Calculated properties

orthorhombic GaOF in Pmn21, #31; r²SCAN; volume: 10.5 Å3/atom
hexagonal barium copper germanide BaCu3Ge2 in P6/mmm, #191; r²SCAN; volume: 18.5 Å3/atom